Simulation summary

YAlO3 (space group Pnma)
functional: DD-RSH-CAM with spin-orbit coupling
calculated band gap: 8.83 eV

Gd₂Mg₂O₅ (space group P1̄, #2)
functional: r2SCAN
volume: 12.9 Å³ per atom

pentahydrite (MgSO₄·5H₂O)
functional: HSE06
calculated band gap: 7.42 eV

LaYCo₄B₄(001) (space group P4/mmm, #123), no spin
functional: r2SCAN
surface energy: 1.61 J/m²

Fe₃MoO₆ (space group Cm, #8)
functional: r2SCAN+U
magnetic moment: 0.20 μB per atom

LaPtPO (space group P4/nmm)
functional: PET-MAD, harmonic, on a structure that the potential relaxed and DFT didn't
lowest optical phonon at Γ (negative if imaginary) by a learned potential: 14 cm⁻¹
highest phonon at Γ without the LO shift by a learned potential: 416 cm⁻¹
lowest phonon among the waves that double the cell (negative if imaginary) by a learned potential: -16 cm⁻¹
most imaginary phonon (negative, or 0 if there is none) by a learned potential: -16 cm⁻¹
top of the phonon spectrum by a learned potential: 489 cm⁻¹

ZnHf₂O₅ (space group Cc, #9)
functional: r2SCAN
magnetic moment: 0.00 μB per atom

ScSnSbS₅ (space group C2/m, #12)
functional: r2SCAN+rVV10
volume: 23.5 Å³ per atom